Simulation summary

1. CN (space group Pnnm): r2SCAN formation energy from the elements 0.40 eV atom⁻¹
2. BaLa2CoO5 (space group I4/mcm): PBE net magnetization 0.33 μB per atom
3. LiMnSiO4 (space group Imma): r2SCAN highest magnetic moment on any atom 3.25 μB, saturation magnetization 0.00 T, ferromagnetic stabilization energy relative to the lowest competing magnetic order -66 meV per magnetic atom
4. CsRbO (space group F-43m): r2SCAN formation energy from the elements -1.04 eV atom⁻¹
5. nickelskutterudite (NiAs3) (space group Im-3): r2SCAN formation energy from the elements -0.19 eV atom⁻¹
6. SrRh2B2 (space group I4/mmm): r2SCAN theoretical density 6.53 g/cm³, energy relative to competing phases 32 meV atom⁻¹, E_coh 5.63 eV atom⁻¹, DOS at the Fermi level 0.13 per eV per atom
7. C4A3 (space group I-43m): r2SCAN net magnetization 0.00 μB per atom
8. LaNi2As2 (space group I4/mmm): PBE formation energy from the elements -0.83 eV atom⁻¹